Simulation summary

Formula & Space group & System & Functional & Surface formation energy [J/m²] \\
\hline
InGa3PSb3 & P1 & (010) surface, 10.7 Å film & PET-OMAD-S (machine-learned potential) & 0.45 \\